DFT results

When Pb₅STe₄ (I4/mmm) is calculated with GGA-PBEsol, the a is 4.495 Å, the unit-cell edge length c is 31.66 Å, the crystal density is 8.194 g/cm³, the mean distance to the closest neighbouring atom is 3.101 Å, the d_min(Te–first shell) is 3.161 Å and the distance from Te to its farthest first-shell neighbor is 3.302 Å.